{"formula": "NaNdFeWO₆", "sg": "P2₁", "xc": "r²SCAN+U", "formation energy [eV per atom]": -2.55}